First-principles data

HSE run on SrPb₂Te₃(112̄0) (P3̄m1), thickness t = 4.6 Å finished: conduction band minimum below the vacuum level = 2.6 eV